According to r2SCAN+rVV10, a surface Ag atom (bonded to 9 Ag, and to O of the adsorbate; level with the adsorbate-free surface's top heavy atom; one of 3 alike) beside the adsorbed product of the step H2O → OH* + H* (H2O dissociates at a bond to H) on Ag(111) (clean surface) (coverage 0.87 × 10¹⁴ cm⁻²) (remark: the product may have lower forms) has a length of the shortest silver–silver bond of 2.79 Å, an Ag-Ag bond length (max) of 3.10 Å and a distance from surface Ag to the bonded O atom of the adsorbate of 2.26 Å.